DFT results

the RhPt2Cu8(100) surface [C2/m, monoclinic] (12.7 Å thin film) was studied in BEEF-vdW, where its DOS within ~0.2 eV of EF equals 0.465 states/eV per atom.
the Mg2ScZn(100) surface [I4/mmm, tetragonal] (4.5 Å thin film) was studied in HSE06, where its DOS within ~0.2 eV of EF equals 0.402 states/eV per atom.
Within SG4, the (010) surface of Hf2Te3 [P21/m] (9.7 Å film) is found to have a DOS within ~0.2 eV of EF of 0.438 states/eV per atom.
the Zr3Fe2Cu(110) surface [P4/mmm, tetragonal] (8.8 Å thin film) was studied in SCAN+rVV10, where its DOS within ~0.2 eV of EF equals 0.765 states/eV per atom.
Within BEEF-vdW, the (010) surface of YPtAg [Cmcm] (19.0 Å film) is found to have a DOS within ~0.2 eV of EF of 0.452 states/eV per atom.
Within WC, the marcasite-type RuN2(001) surface (5.3 Å thin film) is found to have a DOS within ~0.2 eV of EF of 0.337 states/eV per atom.
Within r²SCAN, the ScSbTe(010) surface [Pnma, orthorhombic] (4.0 Å thin film) is found to have a DOS within ~0.2 eV of EF of 0.970 states/eV per atom.
The (001) surface of MnRhP [Pnma] (7.0 Å film) was studied in HSE06, where its DOS within ~0.2 eV of EF equals 0.296 states/eV per atom, its near-EF spin polarization equals 0.26 % and its largest atomic spin magnetic moment equals 4.038 μB.
the C11b Ti2Pd(101) surface (5.9 Å thin film) was studied in mBEEF, where its DOS within ~0.2 eV of EF equals 1.230 states/eV per atom.
Within r²SCAN, the TaWN2(11-20) surface [P3m1, trigonal] (4.5 Å thin film) (remark: doubtful: the cells may differ in a second way, such as a distortion that only some of them made, so their differences needn't come from the stated change) is found to have a DOS within ~0.2 eV of EF of 0.259 states/eV per atom.
Within GGA-PBEsol, Y3Cu4Si2 [C2/m, monoclinic] is found to have a DOS within ~0.2 eV of EF of 0.432 states/eV per atom.
The (110) surface of MnRhNiAl [F-43m] (6.2 Å film) was studied in TM, where its DOS within ~0.2 eV of EF equals 0.681 states/eV per atom, its near-EF spin polarization equals -16.29 % and its largest atomic spin magnetic moment equals 3.837 μB.
the AuBi2Sb(11-20) surface [R-3m, rhombohedral] (10.7 Å thin film) was studied in GGA-PBEsol (remark: doubtful), where its DOS within ~0.2 eV of EF equals 0.449 states/eV per atom.
the Au6CuIn2(001) surface [P4_2/mnm, tetragonal] (4.0 Å thin film) was studied in HSE06 (remark: doubtful), where its DOS within ~0.2 eV of EF equals 0.393 states/eV per atom.
NiS2 [Pnnm, orthorhombic] was studied in r²SCAN, where its DOS within ~0.2 eV of EF equals 0.758 states/eV per atom.
Within LDA, the (100) surface of Sc3SiN [P4/mbm] (6.0 Å film) is found to have a DOS within ~0.2 eV of EF of 1.237 states/eV per atom.
Within HSE06, Mg4IrPdIn2 [P-6m2] is found to have a DOS within ~0.2 eV of EF of 0.422 states/eV per atom.
A (010) film of Au5Cu (about 8 Å thick ({11-20} on the underlying hexagonal axes), with Ag for the outermost Au) was studied in HSE06 (remark: doubtful), where its DOS within ~0.2 eV of EF equals 0.315 states/eV per atom.
the Pd8Au(100) surface [I4/mmm, tetragonal] (4.1 Å thin film) was studied in r²SCAN, where its DOS within ~0.2 eV of EF equals 2.367 states/eV per atom.
the La2Pd2Au3(001) surface [C2/m, monoclinic] (6.7 Å thin film) was studied in GGA-PBEsol (remark: doubtful), where its DOS within ~0.2 eV of EF equals 0.813 states/eV per atom.
the HfAgZn(110) surface [I4mm, tetragonal] (10.8 Å thin film) was studied in r2SCAN+rVV10, where its DOS within ~0.2 eV of EF equals 0.595 states/eV per atom.
Within HSE06, the W2RuNi(100) surface [I4/mmm, tetragonal] (7.6 Å thin film) is found to have a DOS within ~0.2 eV of EF of 0.597 states/eV per atom.
Pt2PdB [Cmcm, orthorhombic] was studied in GGA-PBEsol, where its DOS within ~0.2 eV of EF equals 0.482 states/eV per atom.
the NbMo2Al8(100) surface [C2/m, monoclinic] (9.1 Å thin film) was studied in HSE06, where its DOS within ~0.2 eV of EF equals 0.361 states/eV per atom.